Computed values

Task: estimate the DD-PBE0 on HSE06 geometries result for the (Sc_{Hf}–F_{O}) defect complex in HfZrO₄ (HZO) in Pc (polar orthorhombic phase, Hf and Zr in alternate (001) planes, charge -1, spin 1/2, on the O site with 2 Hf and 1 Zr at a mean 2.11 Å, about C1 symmetry, nucleus: Zr with 6 O at 2.08 to 2.27 Å and 1 F at 2.34 Å, with the most spin) (remark: not checked against measurements; the sign means little, as η is near 1).
Answer: CQ(⁹¹Zr) -40.3 MHz

Q: What does hybrid DFT (HSE06) give for the (Si_{Zr}–N_{O}) defect complex in monoclinic zirconium dioxide (charge 0, spin 1/2, on the O site with 4 Zr at a mean 2.21 Å, about C1 symmetry, nucleus: Zr with 6 O at 2.03 to 2.26 Å and 1 N at 2.46 Å, 2.46 Å from the atom with the most spin) (remark: this charge is never the stable one)?
A: The CQ(⁹¹Zr) is 39.1 MHz, the ηQ is 0.67, the site spin magnetisation (Voronoi-cell integration) is 0.003 electrons, the atomic p spin population ρp (PAW sphere) is 0.001 electrons and the atomic d spin population ρd (PAW sphere) is -0.002 electrons.

Task: estimate the PBEsol on HSE06 geometries result for the (Liᵢ–Zr_{Si}) defect complex in low quartz (silicon dioxide) (charge 0, spin 1/2, about C2 symmetry, nucleus: Zr with 4 O at 1.95 to 2.08 Å, part of the defect and with the most spin) (remark: not checked against measurements).
Answer: CQ(⁹¹Zr) -53.7 MHz

Task: estimate the hybrid DFT (HSE06) result for P_{Si} in zircon (ZrSiO₄) (charge -2, spin 1/2, about C1 symmetry, nucleus: Zr with 8 O at 2.10 to 2.34 Å, 3.1 Å from the atom with the most spin) (remark: this charge is never the stable one).
Answer: CQ(⁹¹Zr) 33.4 MHz, ηQ 0.80, site spin magnetisation (Voronoi-cell integration) 0.033 electrons, s contribution to the site's PAW-sphere spin magnetisation 0.002 electrons and atomic d spin population ρd (PAW sphere) 0.027 electrons

Q: What does hybrid DFT (HSE06) give for the (Zr_{Al}–Ga_{Al}) defect complex in wurtzite aluminum nitride (charge 0, spin 1/2, about Cs symmetry, nucleus: Zr with 5 N at 2.06 to 2.72 Å, part of the defect and with the most spin) (remark: not checked against measurements)?
A: The CQ(⁹¹Zr) is -21.2 MHz and the ηQ is 0.35.

Q: What does hybrid DFT (HSE06) give for the (Zr_{Al}–F_{O}) defect complex in alpha-aluminum oxide (charge -1, spin 1/2, about C1 symmetry, nucleus: Zr with 5 O at 2.06 to 2.37 Å and 1 F at 2.11 Å, part of the defect and with the most spin) (remark: not checked against measurements)?
A: The CQ(⁹¹Zr) is -25.9 MHz and the ηQ is 0.54.

Task: estimate the PBEsol on HSE06 geometries result for the (Zr_{Hf}–Y_{Hf}) defect complex in monoclinic hafnia (charge 0, spin 1/2, about C1 symmetry, nucleus: Zr with 7 O at 1.99 to 2.26 Å, part of the defect, 3.72 Å from the atom with the most spin) (remark: the sign means little, as η is near 1).
Answer: CQ(⁹¹Zr) -28.1 MHz